crystal & space group & case & method & remark & ΔEf [eV] \\
\hline
Si4Ge3C & P-43m & neutral C-site vacancy, 64-atom cell, μi = μi(pure element) & r2SCAN & - & 2.1 \\
delta-titanium hydride & - & neutral H-site vacancy, Ti-rich limit, 48-atom supercell & SevenNet-l3i5 (machine-learned potential) & - & 0.0 \\
hexagonal hafnium diboride & - & neutral Hf-site vacancy, Hf-rich limit, 24-atom supercell & MACE-MPA-0 (machine-learned potential) & - & 4.8 \\
TiMoS3Te & P3m1 & neutral S-site vacancy (site 2 of 3), 24-atom cell, μi = μi(pure element) & PET-OMat-S (machine-learned potential) & doubtful: it includes the strain energy of another functional's geometry & 1.2 \\
face-centered cubic palladium & - & neutral H interstitial, 27-atom cell, μi = μi(pure element) & optB88-vdW & doubtful: it includes the strain energy of another functional's geometry & 0.2 \\
CuAg7O4 & R-3m & neutral Cu interstitial, 24-atom cell, from the pure elements & PBEsol & - & 0.5 \\
HfTiN2 & P2/m & neutral Hf-site vacancy (site 2 of 2), 24-atom cell, μi = μi(pure element) & SevenNet-0 (machine-learned potential) & - & 3.7 \\
In3GaN4 & P3m1 & neutral N vacancy (site 4 of 4), 32-atom cell, from the pure elements & PBEsol & - & 1.5 \\
reidite (zirconium silicate) & I41/a & neutral O-site vacancy, 24-atom cell, μi = μi(pure element) & r2SCAN & - & 6.2 \\
Ge2SiN4 & Cc & neutral Ge-site vacancy (site 1 of 2), 28-atom cell, μi = μi(pure element) & PET-OMat-S (machine-learned potential) & - & 7.8 \\
Sr2InAl7 & C2 & neutral H interstitial, 30-atom cell, from the pure elements & r2SCAN & - & 0.4 \\
alpha-zirconium & P63/mmc & neutral Zr self-interstitial, 36-atom cell, μi = μi(pure element) & PET-OMat-S (machine-learned potential) & - & 3.5 \\